Simulation summary

HSE gives the (100) surface of Nb3MoCN2 [Immm] (10.9 Å film) a density of states within about 0.2 eV of the Fermi level of 0.313 states/eV per atom.

GGA-PBEsol predicts that the (010) surface of Zr2ZnSi [Amm2] (5.7 Å film) has a density of states within about 0.2 eV of the Fermi level of 1.086 states/eV per atom.

GGA-PBEsol gives the (101) face of HfNb2N (hafnium niobium nitride) [No. 129] (9.3 Å slab) a density of states within about 0.2 eV of the Fermi level of 0.839 states/eV per atom.

r²SCAN+D3(BJ)+SOC gives the (001) face of intermetallic Ca2Ir2GaAl [No. 15] (6.2 Å slab) a density of states within about 0.2 eV of the Fermi level of 0.478 states/eV per atom.